compound  case  functional  remark  result
pristine cobalt (0001) substrate  C atom (bonded to 2 H and 2 C; one of 2 alike) of intact adsorbed butanal, at a coverage of 1.19/nm²  r2SCAN on r2SCAN+rVV10 geometries  -  Bader charge on C in the ground state 0.03 e; highest minus lowest initial-state C 1s core-level shift (CLS) among like atoms 0.25 eV
W(110), with half a layer of O in threefold hollows (2×1)  C atom (in C3H9Si; bonded to 3 H and Si; one of 3 alike) of the adsorbed product of the step SiMe3(NMe2) → SiMe3* + NMe2*, coverage 0.88 per nm²  r2SCAN on r2SCAN+rVV10 geometries  the product may have lower forms; the hole is probably overscreened in this small cell  net Bader charge of the core-ionized carbon atom, core-hole charge included -1.41 e; number of electrons gained by the adsorbate on core-hole formation from Bader analysis, which overestimates the charge transfer 0.30
Si0.5Ge0.5(100)-p(2×2) (clean, asymmetric-dimer model)  C atom (in CH3; bonded to 3 H, and to Si of the surface) of reacted InMe3 (split into CH3In (on Ge and Si), CH3 (on Ge) and CH3 (on Si)), at a coverage of 0.82/nm²  r2SCAN on r2SCAN+rVV10 geometries  one random arrangement of the alloy; other products may be lower  Bader charge on C in the ground state -0.69 e; net Bader charge of the core-ionized carbon atom, core-hole charge included -1.35 e; number of electrons gained by the adsorbate on core-hole formation from Bader analysis, which overestimates the charge transfer 0.22
bare m-HfO2(001) surface  C atom (in C4F4; bonded to 2 C, and to Hf of the surface) of reacted hexafluorobutadiene (split into C4F4 (on Hf and O) and 2 × F (on Hf)), at a coverage of 0.95/nm²  r2SCAN on r2SCAN+rVV10 geometries  the surface is metastable, as it has a lower form; other products may be lower; less sure, as electrons probably drifted into a level that the hole pulls down  net Bader charge of the core-ionized carbon atom, core-hole charge included -1.14 e; number of electrons gained by the adsorbate on core-hole formation from Bader analysis, which overestimates the charge transfer 0.43